DFT results

Formula	Symmetry	Case	Functional	Remark	Result
L12 CoNi3	Pm-3m	neutral Ni vacancy, 32-atom cell, Ni-rich	MACE-MPA-0 (machine-learned potential)	-	energy of formation 1.69 eV
GeC	P63/mmc	-	rev-vdW-DF2	-	V/N 16.2 Å3/atom
monoclinic Zn₂CdMgO₄	Cm	-	DFT (PBEsol)	-	K_0 124 GPa
tetragonal gallium arsenide	I4̄m2	substitutional Cd on the Ga site (Cd_{Ga}), under -3% of biaxial strain in the (001) plane, 1 in 16	DFT (PBEsol)	-	unit-cell edge length a 3.883 Å; average of the 4 shortest interatomic distances from the doping site 2.538 Å; volume change per atom 0.789 %
orthorhombic NiPdGeSi	Pmn2₁	-	DFT-LDA	-	average DOS within approximately ±0.2 eV of the Fermi level 0.260 states/eV per atom
trigonal sulfur	P3₂21	substitutional Sb (Sb_{S}), 1 in 27	DFT (PBE)	-	average of the 2 shortest interatomic distances from the doping site 2.466 Å; volume change per atom 2.976 %
monoclinic ZrHfS₄	P2/m	neutral Zr-on-Hf antisite defect (Zr_{Hf}), 24-atom cell, from the pure elements	r2SCAN+D3(BJ)	-	energy of formation 0.08 eV
hexagonal lanthanum oxysulfide	-	neutral vacancy on the S sublattice (V_{S}), 30-atom cell, from the pure elements	PBE+D3	-	energy of formation 5.13 eV
monoclinic Zr₆CN₅	C2/m	-	MACE-MPA-0 (machine-learned potential)	without LO-TO splitting	highest phonon wavenumber at q = 0 (without LO–TO splitting) 525 cm^-1
tetragonal Al₂CuRh	P4/mmm	substitutional Fe on the Rh site (Fe_{Rh}), 25% Fe	DFT (PBEsol)	-	average DOS within approximately ±0.4 eV of the Fermi level 0.369 states/eV per atom; net spin magnetisation per cell 0.000 μ_B; largest atomic spin magnetic moment 0.000 μ_B; spin polarisation near the Fermi level 2.18 %
zinc-blende SiGe(110) surface	-	7.9 Å film, hydrogen-capped	HSE06@PBE	-	valence band maximum below the vacuum level 4.93 eV
hexagonal molybdenum mononitride	P6₃/mmc	substitutional vanadium on the Mo site (site 2 of 2), 1 in 16	WC	-	average DOS within approximately ±0.4 eV of the Fermi level 0.419 states/eV per atom